PET-OMAD-S+D3(BJ) (machine-learned potential) predicts that monoclinic Li5VO5 (lithium vanadium oxide) (space group C2/m) has a B_0 of 114 GPa.
DFT-r2SCAN gives monoclinic intermetallic NbAu4 (space group C2/m) a B_0 of 174 GPa.
PET-OMAD-S (machine-learned potential) gives Ga5AlAs2Sb4 (space group P3m1) a B_0 of 52 GPa.
DFT-HSE06 predicts that cubic CdPb3S4 (cadmium lead sulfide) (space group Pm-3m) has a B_0 of 59 GPa.